Simulation summary

OFR2 run on WTiMo2Se8 (space group Pmm2), neutral Mo vacancy (site 2 of 2), 24-atom cell finished: average DOS within approximately ±0.4 eV of the Fermi level = 0.485 states/eV per atom
HSEsol run on (1 1 0)-oriented CaSbO4 surface (space group P-1, #2), slab thickness = 11.4 Å finished: VBM depth below vacuum = 7.4 eV